Calculated properties

## BiCo<sub>2</sub>Zr<sub>2</sub>Sb (space group P-4m2, #115)
PBEsol results
energy of mixing from ZrCoBi and ZrCoSb in the F-43m structure: 3.160 meV/atom

## BiCo<sub>4</sub>Zr<sub>4</sub>Sb<sub>3</sub> (space group P-43m, #215)
rSCAN results
remark: doubtful: it includes the strain energy of another functional's geometry
energy of mixing from ZrCoBi and ZrCoSb in the F-43m structure: 2.587 meV/atom